Calculated properties

r²SCAN run on monoclinic Li2ThSr2Se5 (#12) finished: directional harmonic mean hole mass ⟨1/mh*⟩⁻¹ = 0.606 m_e